Simulation summary

formula & space group & system & theory & remark & isotropic ¹¹⁵In hyperfine coupling a [MHz] & axial ¹¹⁵In hyperfine coupling b (A∥ = a + 2b) [MHz] \\
\hline
bixbyite In2O3 & - & Mg at the In position, charge 0, spin 1/2, on the In site with 6 O at a mean 2.19 Å, about C2 symmetry, nucleus: In with 6 O at 2.12 to 2.24 Å, 4.45 Å from the atom with the most spin, mean of 2 alike & r2SCAN on HSE06 geometries & a lower, rearranged state exists; the isotropic part lacks core polarization & -10.1 & 0.21 \\
monoclinic Ga1 In1 O4 Zn1 & P2/m & Sn at the In position neighboring an In-site vacancy, Ga and Zn ordered in rows, charge -1, spin 1/2, on the In site with 6 O at a mean 2.19 Å and the In site with 6 O at a mean 2.19 Å, about C1 symmetry, nucleus: In with 6 O at 2.09 to 2.27 Å, 2.23 Å from the atom with the most spin & hybrid DFT (HSE06) & the isotropic part lacks core polarization & -75.6 & -2.14 \\